Computed values

## aqueous [CaBr(H2O)6]⁺, capped octahedral, singlet
ωB97M-V/SMD//B3LYP-D4 with no outer waters results
WBI(Ca–Br): 0.10
Ca–O(water) Wiberg bond order: 0.06

## bare (10-10)-oriented β-Si3N4 surface, C atom (in C2H3O2; bonded to 3 H and C) of reacted acetic acid (split into C2H3O2 (on Si) and H (on N)), adsorbed at a surface density of 0.76 × 10¹⁴ per cm²
HSE06 ΔSCF on r2SCAN+rVV10 geometries results
remark: not checked against measurements; other products may be lower; less sure, as electrons probably drifted into a level that the hole pulls down
C 1s core-level shift (CLS) from the line of C with bonds to 3 H and to C in gas-phase AcOH: 1.12 eV